Computed values

crystal, system, method, remark, ⁶⁹Ga A-tensor eigenvalue of least magnitude [MHz], middle principal value of A(⁶⁹Ga) by magnitude [MHz], principal value of A(⁶⁹Ga) with the greatest magnitude [MHz]
GaN (gallium mononitride), "(Mn_Ga + B_Ga) complex, charge +1, spin 3/2, about C1 symmetry, nucleus: Ga with 4 N at 1.93 to 2.01 Å, 3.17 Å from the atom with the most spin", HSE06, the isotropic part lacks core polarization, 18.7, 18.9, 22.1
β-gallium sesquioxide, "Se_O, charge +1, spin 1/2, on the O site with 3 Ga at a mean 1.91 Å, about C1 symmetry, nucleus: Ga with 4 O at 1.82 to 1.88 Å, 2.99 Å from the atom with the most spin", HSE06, this charge is never the stable one; the isotropic part lacks core polarization, -32.8, -34.0, -35.8